r2SCAN gives a (101)-oriented surface of tetragonal pentatitanium trisilicide (#140) (top layer half a layer of Si, then Ti) an averaged surface energy E_surf of 2.34 J/m² and an isotropic part of the mean tensile surface stress of 1.0 N/m.
r2SCAN predicts that a (0001)-oriented surface of trigonal La-Ni-Pd-Ga compound La₂NiPd₃Ga₂ (#156) (top layer Pd, then Ga, Pd, La and Pd and, on the other side, top layer La, then Ni) has an averaged surface energy E_surf of 1.12 J/m² and an isotropic part of the mean tensile surface stress of 0.6 N/m.
r2SCAN gives a (110)-oriented surface of tetragonal Ag₂AuS₄Si (#121) (top layer S, then 2 Ag and, on the other side, top layer AuSiS₂, then S) an averaged surface energy E_surf of 0.35 J/m² and an isotropic part of the mean tensile surface stress of 0.9 N/m.
r2SCAN predicts that a (001)-oriented surface of tetragonal Ag₆GeO₈S (#141) (top layer 2 O, then 2 O and Ag and, on the other side, top layer 4 Ag, then 2 O) has an averaged surface energy E_surf of 0.87 J/m² and an isotropic part of the mean tensile surface stress of 0.1 N/m.
r2SCAN gives a (100)-oriented surface of cubic Ti-Ni-Ir compound Ti₂NiIr (#225) (top layer NiIr, then 2 Ti and, on the other side, top layer 2 Ti, then NiIr) an averaged surface energy E_surf of 2.54 J/m² and an isotropic part of the mean tensile surface stress of 2.0 N/m.
r2SCAN gives a (100)-oriented surface of monoclinic W₂NiP₃ (tungsten nickel phosphide) (#12) (top layer P, then 2 Ni and, on the other side, top layer P, then W₂P) an averaged surface energy E_surf of 1.53 J/m² and an isotropic part of the mean tensile surface stress of 2.0 N/m.
r2SCAN+rVV10 predicts that a (100)-oriented surface of orthorhombic MgCd₃Te₄ (magnesium cadmium telluride) (#38) (top layer Cd₂Te₂, then MgCdTe₂ and, on the other side, top layer MgCdTe₂, then Cd₂Te₂) has an averaged surface energy E_surf of 0.40 J/m² and an isotropic part of the mean tensile surface stress of 0.2 N/m.
r2SCAN gives a (101)-oriented surface of tetragonal Nb-Mo-Sn compound Nb₅MoSn₂ (#115) (top layer 2 Sn, then 2 Nb and, on the other side, top layer NbMo, then 2 Nb) an averaged surface energy E_surf of 2.23 J/m² and an isotropic part of the mean tensile surface stress of 3.0 N/m.